formula	space group	system	measured	functional	result
NbWGeSi3	Pm	neutral W vacancy (next to 4 Ge and 6 Si), 24-atom cell	-	r2SCAN+SOC	electronic density of states near the Fermi level (within about 0.4 eV) 0.369 states/eV per atom
Y2Sc2InN5	C2/m	(100) surface, 9.4 Å film	-	LDA	E_vac − E_F 3.31 eV
Fe2PtPd	Pmmm, no. 47	-	-	PBEsol	formation energy from the elements -0.12 eV per atom
C	Fd-3m	(111) surface, 6.2 Å film, hydrogen-capped	bulk C (diamond, Fd-3m): smallest direct gap = 7.3 eV (298 K)	PBE0@PBE	theoretical minimum direct band gap 4.324 eV